When Cs1 Sn2 Te4 Tl1 (space group I222) is calculated with HSE06, the calculated band gap is 0.57 eV.
We ran r²SCAN on Mg1 Mn1 S4 (space group P21/c) and found that its volume is 18.8 Å³/atom.
When K1 S3 Sn1 Tl3 (space group Cc) is calculated with r²SCAN, the density is 6.17 g/cm³ and the cohesive energy is 3.03 eV/atom.
We ran rev-vdW-DF2 on Si2Se3Cl2 (space group Amm2) and found that its density is 3.30 g/cm³.
We ran r²SCAN on Be1 H1 Ni2 (space group I-4m2) and found that its net moment is 0.00 μB/atom.
When Ba1 K3 Mg1 Si1 (space group P4/nmm) is calculated with PBEsol, the net moment is 0.00 μB/atom.
When Bi5 Hg2 Li5 (space group P4/mmm) is calculated with r2SCAN+rVV10, the net moment is 0.00 μB/atom.
We ran PBEsol on Nb2CuC MAX phase and found that its volume is 13.7 Å³/atom.
When ordered MgIrSb0.5As0.5 (space group P-4m2) is calculated with r²SCAN, the volume is 18.9 Å³/atom.
When Lu4 Nb3 O16 V1 (space group C2) is calculated with an optimally tuned hybrid with spin-orbit coupling, the calculated band gap is 4.87 eV.
We ran r²SCAN on Ge1 Na2 S4 Zn1 (space group C2/c) and found that its density is 2.98 g/cm³, its energy above competing phases is 29 meV/atom and its cohesive energy is 3.38 eV/atom.
When Cs2LiCoBr6 (space group P-3m1) is calculated with r2SCAN+rVV10, the energy of formation is -1.41 eV/atom.
We ran r²SCAN on orthorhombic SnCl2 and found that its static permittivity is 61.9.
When Ba1 Cd1 Ge1 (space group P-6m2) is calculated with r2SCAN+rVV10, the net moment is 0.00 μB/atom.
When O2 Si1 (space group I-42d) is calculated with r2SCAN+D4, the density is 2.29 g/cm³ and the energy above competing phases is 16 meV/atom. Measurements on O2 Si1 (amorphous, fused quartz fiber) find a density of 2.2 g/cm³.
When K2C2O4·H2O (space group C2/c) is calculated with r2SCAN+rVV10, at 0 K, by one route, the spontaneous polarisation is 0.0 μC/cm².
When BiMnMoTe4 (space group R3m) is calculated with r2SCAN+rVV10, the density is 7.09 g/cm³ and the cohesive energy is 3.35 eV/atom.
When At1 Lu1 O1 (space group Pmmn) is calculated with r2SCAN+D4, the static permittivity is 8.7.
When F6 K1 Rb2 Tl1 (space group Fm-3m) is calculated with r2SCAN, of the electrons alone, at long wavelengths, the refractive index is 1.450 and the birefringence is 0.000.
We ran r²SCAN on K2MgSnS4 (space group P2/m) and found that its volume is 23.2 Å³/atom.
We ran r²SCAN on BNTe (space group P321) and found that its density is 4.25 g/cm³, its energy above competing phases is 44 meV/atom and its cohesive energy is 5.29 eV/atom.
We ran r2SCAN+rVV10 on Br3 H2 N1 Zn2 (space group Pc) and found that its hydrostatic piezoelectric coefficient is 9.5 pC/N, its largest piezoelectric shear coefficient is 22.3 pC/N and its largest coupling of a shear thickness vibration is 6.1 %.
When Ag1 Cl6 In1 Mg1 (space group P312) is calculated with optB86b-vdW, the energy of formation is -1.40 eV/atom.
When Li2 Na1 (space group Fd-3m) is calculated with PBE, the density is 0.78 g/cm³, the energy above competing phases is 38 meV/atom, the cohesive energy is 1.39 eV/atom and the states at Fermi level is 0.48 per eV per atom.
We ran r2SCAN+rVV10 on Bi2Sn2Se5 (space group C2/m) and found that its highest vibration at Γ, without the longitudinal shift is 161 cm⁻¹.
We ran HSE06+D3 on ordered SbSI0.5Cl0.5 (space group Pmc21) and found that its calculated least direct gap is 2.37 eV, its density is 5.02 g/cm³ and its energy above competing phases is 5 meV/atom.
We ran r²SCAN on Br1 F3 Sn2 (space group P213) and found that its volume is 21.8 Å³/atom.
When C15 CaRh2 is calculated with PBEsol, the logarithmic mean energy of the phonons that couple is 11.5 meV, the London penetration depth without defects is 71 nm, the coherence length without defects is 8 nm, the spread of the superconducting gap over the Fermi surface is 16 % and the product of λ and the phonons' mean square energy is 261 meV².
We ran r²SCAN on Br1 Cr1 S1 (space group Pmmn) and found that its density-of-states mass of the electrons is 3.63 mₑ, its electron mass in the lightest direction is 0.25 mₑ, its electron mass in the heaviest direction is 28.52 mₑ, its electrons' distance to the next band at their edge is 0.00 eV, its density-of-states mass of the holes is 1.00 mₑ and its hole mass in the lightest direction is 0.49 mₑ.
We ran r2SCAN+rVV10 on 1T-RhTe2 and found that its mean absorption of a small sphere in water from 700 to 1350 nm is 6.3 μm² per μm³ and its mean absorption of a small sphere in water from 400 to 700 nm is 15.1 μm² per μm³.
When SrCaTi2O6 (space group Ama2) (no spin) is calculated with r2SCAN+rVV10, the shear modulus is 93.2 GPa and the Young's modulus is 235 GPa.
When NaLa2Si2Te2 (space group R-3m) is calculated with r²SCAN, the density is 5.10 g/cm³, the energy above competing phases is 73 meV/atom, the cohesive energy is 4.44 eV/atom and the states at Fermi level is 0.26 per eV per atom.